DFT results

ωB97M-V//ωB97X-D3(BJ) predicts that the reaction LaCl3(C2H4)(g) + e⁻ → LaCl3⁻(g) + C2H4(g) (remark: not checked against measurements) has a reaction threshold energy from thermochemistry at 0 K of -0.67 eV. B2GP-PLYP-D3(BJ)//ωB97X-D3(BJ) predicts that the gas-phase dissociative electron attachment e⁻ + SiH2(OtBu) → SiH(OtBu)⁻ + H (remark: not checked against measurements) has a reaction threshold energy from thermochemistry at 0 K of 2.04 eV. r2SCAN-D4//ωB97X-D3(BJ) gives the gas-phase dissociative ionization e⁻ + Ni(CO)2(SMe2) → Ni(CO)(SMe2)⁺ + CO + 2 e⁻ (remark: not checked against measurements; the double hybrid and the other functionals disagree) a reaction threshold energy from thermochemistry at 0 K of 8.77 eV. B2GP-PLYP-D3(BJ)//ωB97X-D3(BJ) predicts that the gas-phase dissociative ionization e⁻ + ZnCl(O2CH) → ZnCl⁺ + O2CH + 2 e⁻ (remark: not checked against measurements) has a reaction threshold energy from thermochemistry at 0 K of 13.45 eV. r2SCAN-D4//ωB97X-D3(BJ) predicts that the gas-phase DI process e⁻ + Os(OH)4 → 2e⁻ + Os(OH)3⁺ + OH (remark: not checked against measurements; a ground state's spin is unsure) has a reaction threshold energy from thermochemistry at 0 K of 10.94 eV. ωB97M-V//ωB97X-D3(BJ) predicts that the gas-phase dissociative ionization e⁻ + AsH2(OiPr) → AsH(OiPr) + H⁺ + 2 e⁻ (remark: not checked against measurements) has a reaction threshold energy from thermochemistry at 0 K of 16.36 eV. CCSD(T)//ωB97X-D3(BJ) predicts that the gas-phase dissociative electron attachment e⁻ + CrO → Cr + O⁻ (remark: not checked against measurements; some of this molecule's thresholds have a large triples correction) has a reaction threshold energy from thermochemistry at 0 K of 3.19 eV. ωB97M-V//ωB97X-D3(BJ) gives the gas-phase ion-pair formation e⁻ + NbCl5(PH3) → NbCl4(PH3)⁺ + Cl⁻ + e⁻ (remark: not checked against measurements) a reaction threshold energy from thermochemistry at 0 K of 6.78 eV. B2GP-PLYP-D3(BJ)//ωB97X-D3(BJ) gives the gas-phase dissociative electron attachment e⁻ + Zr(NH2)2(NMe2)2 → Zr(NH2)2(NMe2) + NMe2⁻ (remark: not checked against measurements) a reaction threshold energy from thermochemistry at 0 K of 3.35 eV. r2SCAN-D4//ωB97X-D3(BJ) predicts that the gas-phase ion-pair formation e⁻ + SnCl2(OEt) → SnCl2⁻ + OEt⁺ (rearranged) + e⁻ (remark: not checked against measurements) has a reaction threshold energy from thermochemistry at 0 K of 6.12 eV. PBE0-D3(BJ)//ωB97X-D3(BJ) gives the gas-phase dissociative ionization e⁻ + WHF2 → WF2 + H⁺ + 2 e⁻ (remark: not checked against measurements; a ground state's spin is unsure) a reaction threshold energy from thermochemistry at 0 K of 16.36 eV. r2SCAN-D4//ωB97X-D3(BJ) gives the gas-phase dissociative electron attachment e⁻ + Ni(OH)(acac) → Ni(acac) + OH⁻ (acac: acetylacetonato) (remark: not checked against measurements) a reaction threshold energy from thermochemistry at 0 K of 2.08 eV. ωB97M-V//ωB97X-D3(BJ) predicts that the gas-phase dissociative electron attachment e⁻ + SnCl4(py) → SnCl3(py)⁻ (as loosely held pieces) + Cl (py: pyridine) (remark: not checked against measurements) has a reaction threshold energy from thermochemistry at 0 K of -0.26 eV. ωB97M-V//ωB97X-D3(BJ) predicts that the gas-phase DI process e⁻ + CuCl(NH3) → 2e⁻ + CuCl⁺ + NH3 (remark: not checked against measurements) has a reaction threshold energy from thermochemistry at 0 K of 11.77 eV. PBE0-D3(BJ)//ωB97X-D3(BJ) gives the gas-phase dissociative ionization e⁻ + WF3Cl → WF2Cl + F⁺ + 2 e⁻ (remark: not checked against measurements; a ground state's spin is unsure) a reaction threshold energy from thermochemistry at 0 K of 22.34 eV. ωB97M-V//ωB97X-D3(BJ) gives dissociative ionization of gas-phase MoHF by electron impact to give MoH⁺ + F + 2e⁻ (remark: not checked against measurements) a reaction threshold energy from thermochemistry at 0 K of 12.57 eV. PBE0-D3(BJ)//ωB97X-D3(BJ) predicts that the gas-phase dissociative ionization e⁻ + WS2 → WS⁺ + S + 2 e⁻ (remark: not checked against measurements; a ground state's spin is unsure) has a reaction threshold energy from thermochemistry at 0 K of 12.68 eV. CCSD(T)//ωB97X-D3(BJ) gives the gas-phase dissociative ionization e⁻ + MeCpH → C6H7⁺ (SMILES [CH2]C1=CC=CC1) + H + 2 e⁻ (parent molecule: 1-methylcyclopentadiene) a reaction threshold energy from thermochemistry at 0 K of 10.48 eV. B2GP-PLYP-D3(BJ)//ωB97X-D3(BJ) gives the gas-phase dissociative electron attachment e⁻ + Zr(NMe2) → Zr⁻ + NMe2 (remark: not checked against measurements; a ground state's spin is unsure; an atom's spin-orbit lowering may be too small) a reaction threshold energy from thermochemistry at 0 K of 3.35 eV. r2SCAN-D4//ωB97X-D3(BJ) predicts that the electron-impact fragmentation of AsF3 gas into the cation AsF2⁺ and the atomic anion F⁻ (remark: not checked against measurements) has a reaction threshold energy from thermochemistry at 0 K of 10.83 eV. r2SCAN-D4//ωB97X-D3(BJ) predicts that the gas-phase dissociative electron attachment e⁻ + AsH2(OSiMe3) → AsH(OSiMe3) + H⁻ (remark: not checked against measurements) has a reaction threshold energy from thermochemistry at 0 K of 2.16 eV. ωB97M-V//ωB97X-D3(BJ) predicts that the gas-phase dissociative electron attachment e⁻ + Mo(NMe2)4 → Mo(NMe2)3 + NMe2⁻ (remark: not checked against measurements) has a reaction threshold energy from thermochemistry at 0 K of 2.50 eV. CCSD(T)//ωB97X-D3(BJ) predicts that the gas-phase dissociative electron attachment e⁻ + As(NMe2) → As + NMe2⁻ (remark: not checked against measurements; a ground state's spin is unsure) has a reaction threshold energy from thermochemistry at 0 K of 1.59 eV. r2SCAN-D4//ωB97X-D3(BJ) gives the gas-phase ion-pair formation e⁻ + MoCp2H → MoCpH⁺ + Cp⁻ + e⁻ (remark: not checked against measurements) a reaction threshold energy from thermochemistry at 0 K of 9.39 eV.